Computed values

Compound; Symmetry; System; Method; Remark; Result
amorphous InGaZnO4 with 6.9 OH per nm²; -; "surface Ga atom (bonded to 4 O, and to O of the adsorbate; 2.7 Å below the adsorbate-free surface's top heavy atom) beside the adsorbed product of the step O-MoO2Cl* + H2O → O-MoO2(OH)* + HCl (earlier: MoO2Cl2 binds at O-H and loses Cl as HCl), coverage 0.86 per nm²"; PBEsol ΔSCF on r2SCAN+rVV10 geometries; "its lab check passed, but had no case like this; one small patch, and a learned potential made the glass; the surface is metastable, as it has a lower form; the product may have lower forms"; Ga 2p3/2 chemical shift referenced to the substrate's own Ga 2p3/2 line 0.40 eV
WC; P-6m2; free-standing 2.98 nm thick (0001) film, 21 atomic layers, both faces W-terminated; PBEsol on rescaled r2SCAN geometries; not checked against measurements; "energy ΔE above the bulk crystal at T = 0 K with W metal as the reservoir for atoms in excess of stoichiometry 0.157 eV atom⁻¹; surface energy per nominal area at 0 K (excess atoms referenced to W metal) 3.63 J m-2"
monoclinic ZrO2; P21/c; Cl on O's site, charge 0, spin 1/2, on the O site with 3 Zr at a mean 2.09 Å, about C1 symmetry, nucleus: Zr with 6 O at 2.10 to 2.27 Å and 1 Cl at 2.44 Å, with the most spin; DD-PBE0 on HSE06 geometries; not checked against measurements; quadrupolar coupling constant of ⁹¹Zr -24.4 MHz
H2* ⟶ 2 H* on Mo3Si(110) with Si termination; -; -; rev-vdW-DF2; not checked against measurements; reaction energy relative to isolated adsorbed species, without coadsorbate interactions 0.20 eV
Al3Sc; Pm-3m; unsupported 3.03-nm-thick nanosheet with (110) faces, made, 21 atomic layers thick, Al-terminated top and bottom, current in the [1-10] direction at 300 K; RPBE on rescaled r2SCAN geometries; not checked against measurements; "ballistic-limit G/W (chemical potential shift Δμ = -0.2 eV) 16.8 G₀/nm; ballistic-limit G/W (chemical potential shift Δμ = -0.1 eV) 17.7 G₀/nm; ballistic-limit G/W (chemical potential shift Δμ = +0.1 eV) 17.9 G₀/nm; ballistic-limit G/W (chemical potential shift Δμ = +0.2 eV) 16.1 G₀/nm"
BN(C(CH3)(NCH3))(CH3)* on Co(0001); -; -; rev-vdW-DF2; -; "shortest adsorbate-to-substrate B–Co bond distance 1.92 Å; shortest adsorbate-to-substrate N–Co bond distance 2.00 Å; B–N bond distance in the adsorbate 1.45 Å; r_max(N–C), adsorbate-internal bonds 1.46 Å; d_C–C of the adsorbed species 1.50 Å"
the reaction IrH(PF3)4(g) + 1/4 HCHO(g) → Ir(s) + 4 PF3(g) + 1/4 CH4(g) + 1/4 H2O(g); -; -; ωB97M-V with measured sublimation enthalpies; this method missed its lab check; ΔH_rxn(298 K) 1.82 eV
silyl-transfer reaction Ni(CH2CHCH2)2 + SiH4 → Ni(CH2CHCH2)(SiH3) + CH3CHCH2 in the gas phase; -; -; ωB97M-V//ωB97X-D3(BJ); "not checked against measurements; the saddle lies below the separated products"; 298 K activation enthalpy for the singlet channel measured from the separated-reactant asymptote 59.9 kJ/mol